crystal; space group; system; method; remark; result
KNa₄CuO₂Se; P4/mmm; uniaxial strain ε = +3% along [001]; N12; -; volume 21.0 A^3/atom
Cu-Ni-Sn compound CuNiSn₄; P4/mmm; -; SevenNet-0 (machine-learned potential); without LO-TO splitting; ω_max(Γ) 134 cm⁻¹
CsMgInBr₂Cl₄; C2; -; PET-OMat-S (machine-learned potential); -; lowest optical phonon frequency at Γ (imaginary shown as negative) 31.01 cm⁻¹
Y₂Pt₃PdSi₂ (yttrium platinum palladium silicide); P3m1; -; PET-OMAD-S (machine-learned potential); -; bulk modulus B 137 GPa